## CrP₄ (C2/c)
DFT-PBE results
mass density: 3.89 g/cm3
atomisation energy per atom: 3.92 eV per atom
density of states at the Fermi level: 0.16 per eV per atom

## Na₃Ba₂V₂Se₈ (P2)
DFT (r2SCAN) results
mass density: 4.23 g/cm3
atomisation energy per atom: 3.83 eV per atom

## PtTe (R-3m)
rev-vdW-DF2 results
mass density: 11.53 g/cm3
E_compound − E_competing phases: -2 meV atom⁻¹
density of states at the Fermi level: 0.51 per eV per atom

## LaZn₂ (P6/mmm)
DFT-PBE results
mass density: 6.52 g/cm3
atomisation energy per atom: 2.50 eV per atom
density of states at the Fermi level: 1.02 per eV per atom

## O (P3₁21)
r2SCAN+D4 results
mass density: 2.10 g/cm3
E_compound − E_competing phases: 581 meV atom⁻¹
measured: O2 (solid, Pm-3n): density = 1370 kg/m³ (54.36 K, at the triple point)

## Na₂PdCl₆ (Fm-3m)
r2SCAN+rVV10 results
mass density: 2.88 g/cm3
E_compound − E_competing phases: 73 meV atom⁻¹
atomisation energy per atom: 2.87 eV per atom

## Nb₄RhP (P4/mcc)
DFT (r2SCAN) results
mass density: 8.53 g/cm3
atomisation energy per atom: 6.27 eV per atom
density of states at the Fermi level: 1.117 per eV per atom

## Re₃B (Cmcm), spin-paired calculation
DFT (r2SCAN) results
mass density: 19.20 g/cm3
atomisation energy per atom: 7.43 eV per atom
density of states at the Fermi level: 0.54 per eV per atom
measured: Re3B (orthorhombic, Cmcm): density = 19.36 g/cm³ (theoretical density)

## Rb₂AuTl (Cmcm)
hybrid DFT (HSE06) results
mass density: 5.49 g/cm3

## BaCdH₄ (P2₁/m)
DFT-PBEsol results
mass density: 4.90 g/cm3

## TbCuO₂ (R-3m)
DFT (r2SCAN) results
mass density: 6.80 g/cm3
E_compound − E_competing phases: 22 meV atom⁻¹

## Cs₂Te₂ (Pbam)
r2SCAN+rVV10 results
mass density: 4.94 g/cm3
E_compound − E_competing phases: -43 meV atom⁻¹
atomisation energy per atom: 2.74 eV per atom

## Rh₂Au₆Ga₃ (Immm), spin-paired calculation
DFT (r2SCAN) results
mass density: 14.79 g/cm3
atomisation energy per atom: 3.92 eV per atom
density of states at the Fermi level: 0.262 per eV per atom

## Zr2Ti2MoCu (P4/mmm)
DFT (r2SCAN) results
mass density: 6.83 g/cm3
E_compound − E_competing phases: 55 meV atom⁻¹
atomisation energy per atom: 5.10 eV per atom
density of states at the Fermi level: 1.28 per eV per atom

## KPbFe₂O₃F₃ (Pc)
r2SCAN+U results
mass density: 5.93 g/cm3

## CsSbO₂ (C2/c)
DFT (r2SCAN) results
mass density: 4.94 g/cm3
atomisation energy per atom: 3.86 eV per atom

## LiCaBi (Pnma)
DFT-PBE results
mass density: 5.37 g/cm3
E_compound − E_competing phases: -99 meV atom⁻¹
atomisation energy per atom: 2.84 eV per atom

## MgBeZnAs₂ (P3m1)
r2SCAN+rVV10 results
mass density: 4.74 g/cm3
E_compound − E_competing phases: 50 meV atom⁻¹
atomisation energy per atom: 3.09 eV per atom

## ThRhGe (Pnma)
DFT-PBEsol results
mass density: 11.46 g/cm3
density of states at the Fermi level: 0.59 per eV per atom

## Cu₂CoSnS₄ (I-42m)
DFT (r2SCAN) results
mass density: 4.64 g/cm3
E_compound − E_competing phases: -8 meV atom⁻¹
measured: density = 4.577 g/cm³ (tetragonal, calculated from lattice parameters, X-ray)

## TiMoBr₂Cl₄ (C2/m)
r2SCAN+U+rVV10 results
mass density: 3.55 g/cm3
E_compound − E_competing phases: 7 meV atom⁻¹

## EuTa₂O₆ (P-31m)
DFT-PBE results
mass density: 7.79 g/cm3
E_compound − E_competing phases: 14 meV atom⁻¹
atomisation energy per atom: 7.08 eV per atom

## RbZnSb (C2/m)
r2SCAN+rVV10 results
mass density: 4.46 g/cm3
atomisation energy per atom: 2.20 eV per atom

## Eu₂(PO₄)Cl (R3m)
r2SCAN+rVV10 results
mass density: 5.78 g/cm3
E_compound − E_competing phases: 125 meV atom⁻¹
atomisation energy per atom: 5.62 eV per atom